diamond cubic Si (Fd-3m), S on Si's site next to a vacancy of Si, charge +1, spin 1/2, about Cs symmetry, nucleus: Si with 4 Si at 2.34 to 2.38 Å, 5.91 Å from the atom with the most spin, mean of 2 alike
functional: PBEsol on HSE06 geometries
site spin magnetisation (Voronoi-cell integration): 0.025 electrons

a-SiO2 with a surface OH coverage of 4.1 per nm², reaction O-H* + Ru(tmm)(CO)3 → O-Ru(CO)3(tmm·H)* (Ru(tmm)(CO)3 = tricarbonyl(trimethylenemethane)ruthenium) at a full inhibitor layer of (tert-butyl)(dimethylamino)dimethylsilane (bound by SiMe2(tBu)(NMe2) + H* → SiC6H15* + C2H7N; 2.1 per nm²), less one molecule per cell,, 1.45 nm² cell
functional: r2SCAN+rVV10
remark: not checked against measurements; one patch of a glass that a learned potential made; the slab has a lower form
reaction energy from the separated reactants to the adsorbed products: -0.47 eV

In-terminated InP(001)/Al2O3 heterostructure, O atom (bonded to 3 Al at 1.76 to 1.94 Å; 5.8 Å into the amorphous Al2O3 from the interface) in a stack
functional: PBEsol ΔSCF on HSE06 geometries
remark: atoms' shifts narrowly missed their lab check; one small model of the interface
core-level shift (CLS) of O 1s from its mean binding energy at interior sites of the amorphous Al2O3: 0.09 eV
O 1s XPS shift (initial-state part, referenced to the average peak position inside the amorphous Al2O3 film): -0.05 eV
final-state (relaxation) component of the O 1s chemical shift referenced to the mean peak position inside the amorphous Al2O3: 0.14 eV

gas-phase abstraction Rh(acac)(cod) + H → Rh(CH3C(O)CHC(CH2)O)(cod) + H2, acac: acetylacetonate, cod: 1,5-cyclooctadiene
functional: ωB97X-D3(BJ)
C–H interatomic distance for the bond that reacts in the first reactant: 1.10 Å
MBO of the reacting C–H bond in reactant 1: 0.96
q_Hirshfeld(Rh) in the first reactant: 0.34 e
q_Hirshfeld(C) at the reaction site in the first reactant: -0.12 e

F-terminated m-HfO2(-111) (18.3 F nm⁻²), surface Hf atom (bonded to 3 O and 3 F, and to Cl of the adsorbate; 2.2 Å below the adsorbate-free surface's top heavy atom) beside intact adsorbed SiMe3Cl, coverage 0.76 per nm²
functional: HSE06 ΔSCF on r2SCAN+rVV10 geometries
remark: its lab check passed, but had no case like this; the surface is metastable, as it has a lower form; a bond of the surface opens; less sure for a transition metal in a compound
Hf 4f7/2 chemical shift referenced to the substrate's own Hf 4f7/2 line: 0.89 eV

product complex of the gas-phase reaction Si(CH3)2(N(CH3)2)2 + Si(OCH3)(OSiH3)3 → Si(CH3)2(OCH3)(N(CH3)2) + Si(OSiH3)3(N(CH3)2), singlet; second reactant: a molecular model of a methoxy group; surface modeled: silica
functional: ωB97X-D3(BJ)
ΔS with respect to the free reactants at 298 K and 1 bar: -212.3 J/(mol K)
net charge of the first reactant fragment from Hirshfeld population analysis: 0.13 e

surface reaction Si(CH3)3(OC(CH3)(CHC(CH3)(O)))(ads) → acac(ads) + Si(CH3)3(ads) on Mo(110), acac: acetylacetonate
functional: harmonic transition-state theory on r2SCAN+rVV10//rev-vdW-DF2
remark: the same calculation in rev-vdW-DF2 missed its lab check on barriers; it probably has a faster way to split
log10 kf(200 °C) in s⁻¹: 4.8
log10 kf(300 °C) in s⁻¹: 6.1
log10 kf(400 °C) in s⁻¹: 6.9
log10(k_rev/s⁻¹) at 300 °C, per site at unit coverages: -0.4
log10 γ at 300 °C, γ = reaction probability per gas-surface collision: 0.0

amorphous In-Zn oxide (In:Zn = 1:1), O atom (bonded to 1 In and 3 Zn; 3.92 Å from the defect) at interstitial H (charge +1; as a hydroxyl; nearest metals In at 2.3 Å, Zn at 2.5 Å, In at 2.6 Å, In at 2.6 Å and In at 2.9 Å)
functional: r2SCAN meta-GGA
remark: such values missed their lab check; a learned potential made the glass
C_Q(¹⁷O): -1.14 MHz
quadrupolar asymmetry parameter ηQ: 0.53

clean tungsten (110) surface, ordered monolayer of the thiol C2H6S (R-SH → RS* + ½ H2, R = ethyl)
functional: r2SCAN+rVV10 on rev-vdW-DF2 geometries
remark: this kind of calculation missed its lab check
SAM packing density with the lowest energy per adsorbate (3.54 vs 4.04 vs 4.72): 3.54 molecules/nm²

gas-phase reaction Ru(C2H5)Cp(CO)2 + cyclo[CH2SiH2CH2SiH2] → Ru(CH2SiH2CH2SiH2CH2CH3)Cp(CO)2, second reactant: a molecular model of a carbosilane ring of two Si; surface modeled: a low-k organosilicate
functional: ωB97X-D3(BJ)
reaction entropy ΔSr (298 K, 1 bar): -171.9 J/(mol K)
ZPE contribution to the enthalpy of reaction: 7.0 kJ mol⁻¹

reaction of adsorbed Ti(CH3)Cl3 with adsorbed AlH3 to give adsorbed Ti(CH3)Cl2 and adsorbed AlH3Cl on Al-terminated γ-TiAl(110)
functional: optB88-vdW//rev-vdW-DF2
remark: the same calculation in rev-vdW-DF2 missed its lab check
activation barrier with respect to the separately adsorbed reactants: 1.06 eV

gaseous ReOF3, name: trifluorooxorhenium
functional: ωB97M-V//ωB97X-D3(BJ)
Re 5d character of the vertically ionized orbital: 68 %
F 2p character of the vertically ionized orbital: 28 %
rms radius of the orbital vacated by ionization without geometry relaxation: 1.3 Å